Calculated properties

infinite-layer SrCuO2 (P4/mmm), +6.75% shear strain between [110] and [001] by PBEsol => density of states within about 0.2 eV of the Fermi energy 0.176 states/eV per atom, average v_F 6.814 10⁵ m/s, energy difference ΔE with respect to the unstrained lattice 10.02 meV/atom, τ 3.693 GPa
CMoNNb (R3m, no. 160), pressure: 10 GPa by r²SCAN => density of states within about 0.2 eV of the Fermi energy 0.361 states/eV per atom, average v_F 5.551 10⁵ m/s
MoSi (Pm-3m, no. 221) by TM => density of states within about 0.2 eV of the Fermi energy 1.121 states/eV per atom, average v_F 4.630 10⁵ m/s
Fe4HfSi3 (P4/mmm, no. 123), ε_biax = -1% in the (001) plane by PBEsol (remark: doubtful: the average over energy may be far from the value at the Fermi level itself, and can even change the other way) => density of states within about 0.2 eV of the Fermi energy 0.340 states/eV per atom
C3Ca2Sc (Immm, no. 71), lattice parameters set to Ca2ScO3 values by LDA => density of states within about 0.2 eV of the Fermi energy 1.035 states/eV per atom
Ga4N3As (P3m1), +3% uniaxial strain along [1-100] by PBEsol => density of states within about 0.2 eV of the Fermi energy 0.107 states/eV per atom, energy difference ΔE with respect to the unstrained lattice 5.523 meV/atom, uniaxial normal stress (compression negative) 4.672 GPa
CV2 (P-3m1, no. 164), +2.4% [11-20] uniaxial strain by rVV10 => density of states within about 0.2 eV of the Fermi energy 0.538 states/eV per atom, average v_F 3.229 10⁵ m/s, energy difference ΔE with respect to the unstrained lattice 2.105 meV/atom, uniaxial normal stress (compression negative) 2.945 GPa
ScHfZnSn (P4mm) by rev-vdW-DF2 => density of states within about 0.2 eV of the Fermi energy 1.035 states/eV per atom, average v_F 2.483 10⁵ m/s
Ag3CuHfZn (R3m, no. 160) by WC => density of states within about 0.2 eV of the Fermi energy 0.273 states/eV per atom
Ti2Zr2GeSi (P4mm) by r²SCAN (remark: doubtful: the average over energy may be far from the value at the Fermi level itself, and can even change the other way) => density of states within about 0.2 eV of the Fermi energy 0.787 states/eV per atom
B2ReTi (Amm2, no. 38) by r2SCAN+rVV10 => density of states within about 0.2 eV of the Fermi energy 0.402 states/eV per atom, average v_F 4.949 10⁵ m/s
Ti3InB4 (Pmmm) by r²SCAN => density of states within about 0.2 eV of the Fermi energy 0.384 states/eV per atom
NiTa3 (Pm-3n, no. 223), lattice parameters set to V3Ni values by PBEsol => density of states within about 0.2 eV of the Fermi energy 0.787 states/eV per atom, maximum local spin moment 0.000 Bohr magnetons
TiPt2S2Se4 (P3m1) by HSE06+D3(BJ) => density of states within about 0.2 eV of the Fermi energy 0.112 states/eV per atom
L21 Pd2SnY, pressure: 5 GPa by r2SCAN+SOC => density of states within about 0.2 eV of the Fermi energy 0.467 states/eV per atom, average v_F 5.292 10⁵ m/s
AgAlBaGe2 (I-4m2, no. 119), lattice parameters set to BaMgAgGe2 values by r²SCAN => density of states within about 0.2 eV of the Fermi energy 0.359 states/eV per atom, direction-averaged Drude plasma frequency 2.815 eV, bare in-plane plasma frequency ω_p,ab 2.856 eV, Drude plasma energy ħω_p along the c axis 2.732 eV, direction-averaged ρλ 31.77 10⁻¹⁶ Ω m², basal-plane resistivity scaling figure of merit (ρ_0λ) 30.76 10⁻¹⁶ Ω m²
AuMo (Pmmn, no. 59) by HSE06 => density of states within about 0.2 eV of the Fermi energy 0.500 states/eV per atom, average v_F 5.442 10⁵ m/s
Mo2Nb3Ta2 (R-3m, no. 166) by optB86b-vdW => density of states within about 0.2 eV of the Fermi energy 0.952 states/eV per atom
GeMgZn (F-43m, no. 216) by LDA (VWN) => density of states within about 0.2 eV of the Fermi energy 0.186 states/eV per atom, average v_F 8.617 10⁵ m/s
BiCs2O6Ta (Fm-3m, no. 225) by PBEsol => density of states within about 0.2 eV of the Fermi energy 0.563 states/eV per atom
SrEuCu2As2 (P-3m1) by optB86b-vdW+U => density of states within about 0.2 eV of the Fermi energy 0.115 states/eV per atom, spin polarization around the Fermi energy 59.71 %, maximum local spin moment 6.728 Bohr magnetons
D1a Ni4W by HSE06 => density of states within about 0.2 eV of the Fermi energy 0.515 states/eV per atom
Au3Hf2Li (P4mm, no. 99), lattice parameters set to Hf2Au3Cu values by r²SCAN => density of states within about 0.2 eV of the Fermi energy 0.481 states/eV per atom, direction-averaged Drude plasma frequency 3.072 eV, bare in-plane plasma frequency ω_p,ab 3.451 eV, Drude plasma energy ħω_p along the c axis 2.120 eV, direction-averaged ρλ 25.78 10⁻¹⁶ Ω m², basal-plane resistivity scaling figure of merit (ρ_0λ) 21.39 10⁻¹⁶ Ω m²
AuLaSn (P63mc, no. 186), +2% biaxial (0001) strain at constant perpendicular cell length by OFR2 (remark: doubtful: the average over energy may be far from the value at the Fermi level itself, and can even change the other way) => density of states within about 0.2 eV of the Fermi energy 0.218 states/eV per atom